Computed values

Compound  Symmetry  System  Method  Lowest optical phonon at the zone centre (negative if imaginary) [cm⁻¹]
Nb2WMo  Fm-3m  -  PET-MAD-S 1.6 (machine-learned potential)  140.0
AgTaCl<sub>6</sub>  R-3, no. 148  at 0.5 GPa  PBEsol  49.35
BaPbWO6  P312  -  PET-MAD-S 1.6 (machine-learned potential)  40.02
InAl<sub>3</sub>N<sub>3</sub>As  P3m1, no. 156  -  PBEsol  72.09